* MnNbO4 in C2/m, calculated at 300 K: r2SCAN+U median speed (heat carriers along the worst direction) 2.0 km/s, median lifetime (heat carriers along the worst direction) 10 ps
* CuMnTe3Y in Cmcm, calculated at 300 K: r2SCAN+rVV10 median speed (heat carriers along the worst direction) 1.2 km/s, median lifetime (heat carriers along the worst direction) 62 ps
* 2H-stannic sulfide, calculated at 300 K: r2SCAN+rVV10 median speed (heat carriers along the best direction) 2.8 km/s, median lifetime (heat carriers along the best direction) 16 ps
* As2O5 in P41212, at 300 K: r²SCAN median speed (heat carriers along the best direction) 2.7 km/s, median lifetime (heat carriers along the best direction) 5.6 ps
* pre-perovskite PbTiO3 in I4/m, at 300 K: r²SCAN median speed (heat carriers along the worst direction) 1.5 km/s, median lifetime (heat carriers along the worst direction) 14 ps
* CaB2S4 in Pbcn, at 300 K: r²SCAN median speed (heat carriers along the best direction) 2.6 km/s, median lifetime (heat carriers along the best direction) 1.0 ps
* Al2FeO8Te in Cmmm, calculated at 600 K: r2SCAN+U median speed (heat carriers along the worst direction) 3.1 km/s, median lifetime (heat carriers along the worst direction) 5.6 ps
* GaScSe5Sr2 in Cmc21, calculated at 300 K: r2SCAN+rVV10 median speed (heat carriers along the worst direction) 1.6 km/s, median lifetime (heat carriers along the worst direction) 18 ps
* B2CaIrO6 in R-3, calculated at 600 K: r²SCAN median speed (heat carriers along the worst direction) 2.1 km/s, median lifetime (heat carriers along the worst direction) 9.2 ps
* Br2CdO2PbSr in Cm, calculated at 300 K: r²SCAN median speed (heat carriers along the best direction) 1.1 km/s, median lifetime (heat carriers along the best direction) 5.4 ps
* CuKNpS3 in Cmcm, calculated at 300 K: r²SCAN median speed (heat carriers along the best direction) 2.1 km/s, median lifetime (heat carriers along the best direction) 16 ps
* La2Zn2SbAsO2 in P4mm, at 300 K: r²SCAN median speed (heat carriers along the worst direction) 1.6 km/s, median lifetime (heat carriers along the worst direction) 31 ps
* Ba2CrS3 in Pnma, at 300 K: r2SCAN+rVV10 median speed (heat carriers along the best direction) 1.3 km/s, median lifetime (heat carriers along the best direction) 7.5 ps
* WTe2 (tungsten(IV) telluride) in R3m, calculated at 300 K: r2SCAN+rVV10 median speed (heat carriers along the best direction) 1.8 km/s, median lifetime (heat carriers along the best direction) 45 ps
* Sc3AsTe3 in P63/m, at 300 K: r2SCAN+rVV10 median speed (heat carriers along the worst direction) 1.5 km/s, median lifetime (heat carriers along the worst direction) 28 ps
* PdS2 (palladium disulfide) in C2/m, calculated at 300 K: r2SCAN+rVV10 median speed (heat carriers along the worst direction) 1.2 km/s, median lifetime (heat carriers along the worst direction) 35 ps